Simulation summary

FeAl₅ (space group No. 189) / DFT (PBEsol) / net spin moment: 0.03 μ_B/atom
Mn₂Fe₃Co₂Pt (space group No. 12), +1.2% [001] uniaxial strain / DFT (PBEsol) / net spin moment: 2.20 μ_B/atom
CoNi (space group No. 51), at p = 20 GPa / r²SCAN-L / net spin moment: 1.19 μ_B/atom [observed: Co0.5Ni0.5 (alloy, fcc, Fm-3m) at ambient pressure: saturation moment per atom 1.173 μB (298 K)]
CoPt₂Ni₈ (space group No. 12) / vdW-DF-cx / net spin moment: 0.66 μ_B/atom